When the point defect Sn_Al (next to 1 As and 3 P) in monoclinic Al5As2P2Sb [Cm] (substituted fraction x = 1/15) is calculated with PBEsol (remark: doubtful), the M_tot per cell is 0.251 μ_B and the maximum site-projected spin moment is 0.044 μ_B.
When a neutral vanadium interstitial in trigonal F6NaSrV [P312] (27-site supercell) is calculated with PBEsol, the M_tot per cell is 11 μ_B and the maximum site-projected spin moment is 2.373 μ_B.
We ran PBEsol on the neutral point defect H_i in CaIrO3-type F3NaZn (30-site supercell) (remark: doubtful) and found that its M_tot per cell is 0.193 μ_B and its maximum site-projected spin moment is 0.032 μ_B.
We ran HSE06 on the neutral point defect v_As (site 5 of 5) in rhombohedral As5In8P3 [R3m] (48-site supercell) (remark: doubtful) and found that its M_tot per cell is 1 μ_B.